r2SCAN+rVV10 gives triclinic Rb2Cu3Br8 (space group P-1) a me* of 7.20 mₑ.
r2SCAN meta-GGA gives orthorhombic Sr5TaN4F2 (space group Amm2) a me* of 1.30 mₑ.
r2SCAN meta-GGA gives CsTeF6 (space group R-3m) a me* of 6.30 mₑ.
r2SCAN meta-GGA predicts that rhombohedral CaBi(BO3)2 (space group R-3) has a me* of 2.00 mₑ.